DFT results

When Se3TeTiW in P3m1 (-3% biaxial strain in the (0001) plane) is calculated with rVV10, the strain normal to the (0001) plane is 2.008 %.
When CGaW2 in R3m (-1.2% biaxial strain in the (0001) plane) is calculated with r2SCAN meta-GGA, the strain normal to the (0001) plane is 1.770 %.
We ran r2SCAN meta-GGA on AlBPSb in P3m1 (-1% biaxial strain in the (0001) plane) and found that its strain normal to the (0001) plane is 0.260 %.
We ran r2SCAN meta-GGA on Nb3Ta4 in P6/mmm (-2.4% biaxial strain in the (0001) plane) and found that its strain normal to the (0001) plane is 1.926 %.
We ran r2SCAN meta-GGA on AlAs3In4Sb2 in R3m (+0.75% biaxial strain in the (0001) plane) and found that its strain normal to the (0001) plane is -0.422 %.
When BBaBrO3Pb in P3 (+2.4% biaxial strain in the (0001) plane) is calculated with r2SCAN meta-GGA, the strain normal to the (0001) plane is -2.289 %.
When Al2CuPt3 in P3m1 (+3.6% biaxial strain in the (0001) plane) is calculated with r2SCAN meta-GGA, the strain normal to the (0001) plane is -2.862 %.
When S4Se6Sn4Ti in P3m1 (+0.75% biaxial strain in the (0001) plane) is calculated with r²SCAN+D3(BJ), the strain normal to the (0001) plane is -0.564 %.
When AlIn2N4Sc in R3m (+1% biaxial strain in the (0001) plane) is calculated with DFT (PBEsol), the strain normal to the (0001) plane is -0.481 %.
When Al2Ca3Te6 in R3 (-1% biaxial strain in the (0001) plane) is calculated with DFT (PBEsol), the strain normal to the (0001) plane is 0.477 %.
When Mg3O7Zn4 in R3m (+1% biaxial strain in the (0001) plane) is calculated with r2SCAN meta-GGA, the strain normal to the (0001) plane is -0.735 %.
We ran HSE06 hybrid DFT on InS2Sc in R-3m (-1.5% biaxial strain in the (0001) plane) and found that its strain normal to the (0001) plane is 0.793 %.
When Al2As2InN in P3m1 (-3% biaxial strain in the (0001) plane) is calculated with r2SCAN meta-GGA, the strain normal to the (0001) plane is 1.552 %.
We ran r2SCAN meta-GGA on HfV2Rh9 in P-3m1 (-0.8% biaxial strain in the (0001) plane) and found that its strain normal to the (0001) plane is 0.419 %.
When SrIrZn2 in R3m (-4.5% biaxial strain in the (0001) plane) is calculated with r2SCAN meta-GGA, the strain normal to the (0001) plane is 3.242 %.
When hexagonal zinc telluride in P63mc (+1.2% biaxial strain in the (0001) plane) is calculated with r2SCAN meta-GGA, the strain normal to the (0001) plane is -0.599 %.
When tellurium disulfide in P-3m1 (-1.5% biaxial strain in the (0001) plane) is calculated with r²SCAN+D3(BJ) (remark: doubtful), the strain normal to the (0001) plane is 1.388 %.
When BGaNP in P3m1 (-1.2% biaxial strain in the (0001) plane) is calculated with DFT (PBEsol), the strain normal to the (0001) plane is 0.276 %.
We ran r2SCAN meta-GGA on Mg2SeTe in P3m1 (-1% biaxial strain in the (0001) plane) and found that its strain normal to the (0001) plane is 0.842 %.
We ran r2SCAN meta-GGA on Ga4AlN2As3 in R3m (+1% biaxial strain in the (0001) plane) and found that its strain normal to the (0001) plane is -0.478 %.
When TaN in P-62m (+1.6% biaxial strain in the (0001) plane) is calculated with r2SCAN meta-GGA, the strain normal to the (0001) plane is -0.686 %.
When MoS3TaTe in P3m1 (-1% biaxial strain in the (0001) plane) is calculated with r²SCAN+D3(BJ), the strain normal to the (0001) plane is 0.383 %.
When Ge2SiSn in P3m1 (+3% biaxial strain in the (0001) plane) is calculated with r2SCAN meta-GGA, the strain normal to the (0001) plane is -0.803 %.
We ran r2SCAN meta-GGA on Si7Sn in P3m1 (+1.2% biaxial strain in the (0001) plane) and found that its strain normal to the (0001) plane is -0.357 %.